{"formula": "Ag2SiTe3", "sg": "#36", "xc": "r²SCAN", "volume per atom [Å3/atom]": 30.4}
{"formula": "Zn5Pd6Y", "sg": "#65", "xc": "r²SCAN", "volume per atom [Å3/atom]": 15.1}
{"formula": "Sc8In2AlGa", "sg": "Imm2", "xc": "MACE-MPA-0 (machine-learned potential)", "volume per atom [Å3/atom]": 22.2}
{"formula": "AuMg2BaSi", "sg": "#107", "xc": "r²SCAN", "volume per atom [Å3/atom]": 24.5}
{"formula": "CuIr2Nb", "sg": "#139", "xc": "PET-OMAD-S (machine-learned potential)", "volume per atom [Å3/atom]": 14.2}
{"formula": "Lu8O8H3F5", "sg": "R3m", "xc": "HSE06", "volume per atom [Å3/atom]": 12.3}
{"formula": "Ga3Co4Hf", "sg": "#123", "xc": "LDA", "volume per atom [Å3/atom]": 12.0}
{"formula": "Pd4Mo4V3Ti", "sg": "#107", "xc": "HSE06", "volume per atom [Å3/atom]": 14.7}
{"formula": "CoMn2V3", "sg": "#123", "xc": "PBEsol", "volume per atom [Å3/atom]": 11.5}
{"formula": "SnIn2CdP4", "sg": "#121", "xc": "PBEsol", "volume per atom [Å3/atom]": 25.2}
{"formula": "CuRe2Co3Si3", "sg": "Amm2", "xc": "r²SCAN", "volume per atom [Å3/atom]": 11.9}
{"formula": "Ga2Ni5Si", "sg": "#139", "xc": "PBEsol", "volume per atom [Å3/atom]": 11.1}